{"compound": "gaseous Rh(C5Me5)(CO)2", "method": "PBE0-D3(BJ)", "μ [D]": 4.07, "highest occupied molecular orbital eigenvalue, ε_HOMO [eV]": -5.36, "calculated HOMO-LUMO energy gap [eV]": 4.57, "ZPE correction to the electronic energy [kJ/mol]": 629.0, "S°(298 K) [J/(mol K)]": 560, "strongest infrared absorption peak, harmonic wavenumber [cm-1]": 2123}
{"compound": "gaseous [TiMe4]2", "method": "PBE0-D3(BJ)", "μ [D]": 1.96, "highest occupied molecular orbital eigenvalue, ε_HOMO [eV]": -7.20, "calculated HOMO-LUMO energy gap [eV]": 5.43, "ZPE correction to the electronic energy [kJ/mol]": 735.4, "S°(298 K) [J/(mol K)]": 613, "strongest infrared absorption peak, harmonic wavenumber [cm-1]": 553}
{"compound": "gaseous Gd(C8H17N2)3 (C8H17N2 has SMILES CC[N-]C(C)=NC(C)(C)C)", "system": "from the crystal with space group P21/c, 4 formula units per primitive cell", "method": "rev-vdW-DF2", "molecular dipole moment [D]": 0.42, "mean r(Gd–N) [angstrom]": 2.403}
{"compound": "gaseous Fe(CO)5", "system": "from the crystal with space group C2/c, 2 formula units per primitive cell", "method": "rev-vdW-DF2", "molecular dipole moment [D]": 0.01, "lowest harmonic vibrational wavenumber [cm-1]": 50, "mean r(Fe–C) [angstrom]": 1.794}
{"compound": "Ne–Cl pair (neutral atoms, isolated)", "system": "lowest-energy state found, μ > 0 for Cl(δ+) polarity", "method": "scalar-relativistic r2SCAN", "dipole moment at a separation of 0.125 Å [D]": 2.46, "dipole moment at a separation of 0.15 Å [D]": 1.98, "dipole moment at a separation of 0.2 Å [D]": 1.42, "dipole moment at a separation of 0.25 Å [D]": 1.19, "dipole moment at a separation of 0.3 Å [D]": 1.09, "dipole moment at a separation of 0.35 Å [D]": 1.86}
{"compound": "gaseous SiH3(NMe2)", "method": "PBE0-D3(BJ)", "μ [D]": 0.99, "highest occupied molecular orbital eigenvalue, ε_HOMO [eV]": -6.41, "calculated HOMO-LUMO energy gap [eV]": 6.18, "ZPE correction to the electronic energy [kJ/mol]": 281.1, "S°(298 K) [J/(mol K)]": 327, "strongest infrared absorption peak, harmonic wavenumber [cm-1]": 968}
{"compound": "gaseous Sb(NMe2)2", "system": "name: bis(dimethylamido)antimony", "method": "ωB97M-V without VV10//ωB97X-D3(BJ)", "molecular dipole moment [D]": 0.20}
{"compound": "Li–S pair (neutral atoms, isolated)", "system": "lowest-energy state found, μ > 0 for S(δ+) polarity", "method": "scalar-relativistic r2SCAN", "dipole moment at a separation of 0.25 Å [D]": -0.95, "dipole moment at a separation of 0.3 Å [D]": -0.53, "dipole moment at a separation of 0.35 Å [D]": -0.29, "dipole moment at a separation of 0.4 Å [D]": -0.11, "dipole moment at a separation of 0.45 Å [D]": 0.06, "dipole moment at a separation of 0.5 Å [D]": 0.21}
{"compound": "gaseous [Hf(OiPr)4]2", "method": "PBE0-D3(BJ)", "μ [D]": 0.52, "highest occupied molecular orbital eigenvalue, ε_HOMO [eV]": -7.18, "calculated HOMO-LUMO energy gap [eV]": 6.93, "ZPE correction to the electronic energy [kJ/mol]": 2062.9, "S°(298 K) [J/(mol K)]": 1160, "strongest infrared absorption peak, harmonic wavenumber [cm-1]": 1240}
{"compound": "gaseous MoF5(SMe)", "system": "name: pentafluoro(methanethiolato)molybdenum", "method": "ωB97M-V without VV10//ωB97X-D3(BJ)", "molecular dipole moment [D]": 4.00}
{"compound": "gaseous Hf(NMe2)2(OH)", "system": "name: bis(dimethylamido)(hydroxo)hafnium", "method": "ωB97M-V without VV10//ωB97X-D3(BJ)", "molecular dipole moment [D]": 0.63}
{"compound": "gaseous WCl5(OH2)", "system": "name: aquapentachlorotungsten", "method": "ωB97M-V without VV10//ωB97X-D3(BJ)", "molecular dipole moment [D]": 3.79}